DFT results

DFT (LDA) run on Cd2Hg2S3Se (Pmm2) finished: incompressibility = 62 GPa